DFT results

Formula	System	Functional	Remark	Shortest I–Si bond length between adsorbate and surface [Å]	Shortest I–Mo bond length between adsorbate and surface [Å]
atom of iodine bound to the silicon-terminated (110) face of Mo3Si already covered with 7.4 bromine atoms per square nanometer	1.35 nm² surface supercell	rev-vdW-DF2	the layer rearranges into a higher form than its reference, and a lower one may exist	2.60	2.89